| formula | symmetry | system | functional | remark | volume [Å³/atom] |
|---|---|---|---|---|---|
| W5Mo7 | P2/m | - | PET-OMat-S (machine-learned potential) | - | 16.0 |
| Pb3CdTe4 | R-3m | -2.4% biaxial strain in the (0001) plane | GFN1-xTB (tight binding) | - | 29.3 |
| NiIr2 | P-3m1 | +1.5% equibiaxial strain in (11-20) | N12 | - | 13.3 |
| Ba2FeBiO6 | Fm-3m | - | MS-B86bl | not the ground state | 14.6 |
| AgNi7 | Fm-3m | - | DFT-HSE06 | doubtful | 12.2 |
| SnIn2PdO6 | R3 | - | DFT-PBEsol | - | 12.6 |
| RuUB4 | Cmmm | uniaxial strain ε = +3% along [001] | DFT-PBEsol | - | 10.0 |
| Fe2Ca2N3 | C2/m | uniaxial strain ε = -0.8% along [010] | PET-OMat-S (machine-learned potential) | - | 12.7 |
| CdHgSeTe | P3m1 | - | SOGGA | - | 31.1 |
| AuCa2O2I | R-3m | - | DFT (LDA) | - | 20.0 |
| AlCo6 | R-3 | at 1.5 gigapascals | DFT-PBEsol | - | 10.8 |
| Ga4InAuSe8 | P-42m | - | BLYP | - | 29.0 |